{"compound": "cubic Fr3IrF6", "space_group": "#225", "system": "neutral point defect O_i, 30 atoms per supercell", "method": "EV93", "net spin moment of the cell [μB]": 2}
{"compound": "monoclinic NbOBrI2", "space_group": "#12", "system": "point defect Mo_Nb, 1 of 6 replaced", "method": "DFT (PBEsol)", "net spin moment of the cell [μB]": 1, "largest spin moment on one atom [μB]": 0.855}